r2SCAN+D3(BJ) predicts that Sc2Si in No. 164 has a lowest zone-center optical phonon frequency (negative if imaginary) of 182.3 1/cm.

MACE-MPA-0 (machine-learned potential) gives HfNiGa in No. 107 a lowest zone-center optical phonon frequency (negative if imaginary) of 115.0 1/cm.

GGA-PBEsol gives AgCuGa2Te3S in Cm (+1.5% biaxial strain in the (001) plane) a lowest zone-center optical phonon frequency (negative if imaginary) of 42.88 1/cm.

GGA-PBEsol gives ScNbAl4 in No. 216 a lowest zone-center optical phonon frequency (negative if imaginary) of 133.4 1/cm.